{"formula": "double perovskite Ba2LiReO6", "sg": "Fm-3m", "xc": "HSE06@PBE", "computed bandgap [eV]": 3.4}
{"formula": "orthorhombic hafnium niobium titanium silicide Hf₃NbTi₄Si₈", "sg": "Pmm2, #25", "xc": "DFT (PBE)", "computed bandgap [eV]": 0.0}
{"formula": "rhombohedral GeSb₂Se₄", "sg": "R3m, #160", "xc": "DFT-LDA", "computed bandgap [eV]": 0.3}
{"formula": "orthorhombic silicon dioxide (SiO₂)", "sg": "Pna2₁, #33", "case": "(100) face, 5.1 Å slab", "xc": "DFT (PBEsol)", "computed bandgap [eV]": 5.7, "observed": "bulk SiO2 (quartz, P3121): band gap 9.0 eV (approximate)"}
{"formula": "orthorhombic zirconium titanium nitride ZrTiN", "sg": "Pmn2₁, #31", "case": "(100) face, 6.3 Å slab", "xc": "DFT (PBEsol)", "computed bandgap [eV]": 0.0}
{"formula": "ZnTe", "sg": "F-43m", "case": "(110) surface, 10.7 Å film", "xc": "HSE06@PBE", "computed bandgap [eV]": 2.6, "observed": "bulk ZnTe (F-43m): band gap 2.26 eV (bulk)"}
{"formula": "monoclinic ordered InP₀.₅As₀.₅", "sg": "Cm, #8", "xc": "HSE06 hybrid DFT", "computed bandgap [eV]": 0.6}
{"formula": "GaAlN2", "sg": "P3m1", "case": "(11-20) surface, 4.8 Å film", "xc": "DFT-LDA", "computed bandgap [eV]": 1.5}